First-principles data

Compound  Symmetry  Functional  Result
Ti2TaAl  P4/mmm  DFT-r2SCAN  d_NN(Ti–Ta) 2.79 angstrom; d_NN(Ti–Al) 2.82 angstrom
AgFeCr4Se8  F-43m  DFT-r2SCAN  d_NN(Fe–Se) 2.43 angstrom; d_NN(Cr–Se) 2.49 angstrom; d_NN(Ag–Se) 2.55 angstrom
CsHgInF6  Imma  DFT-r2SCAN  d_NN(In–F) 2.06 angstrom; d_NN(Hg–F) 2.21 angstrom; d_NN(Cs–F) 3.18 angstrom
Hf2Au2In  P4_2/mnm  DFT-r2SCAN  Au–Au nearest-neighbor distance 2.76 angstrom; d_NN(Hf–Au) 2.77 angstrom; d_NN(Au–In) 2.98 angstrom
AgTi6S12  C2/m  DFT-r2SCAN  d_NN(Ti–S) 2.40 angstrom; d_NN(Ag–S) 2.65 angstrom
RbAmSe4  P4/nbm  r²SCAN+rVV10  Se–Se nearest-neighbor distance 2.39 angstrom; d_NN(Am–Se) 3.03 angstrom; d_NN(Rb–Se) 3.52 angstrom
MgPd4Ga3  R-3m  DFT-r2SCAN  d_NN(Pd–Ga) 2.53 angstrom; d_NN(Mg–Pd) 2.73 angstrom
infinite-layer SrCuO2  -  DFT-r2SCAN  d_NN(Cu–O) 1.95 angstrom; d_NN(Sr–O) 2.61 angstrom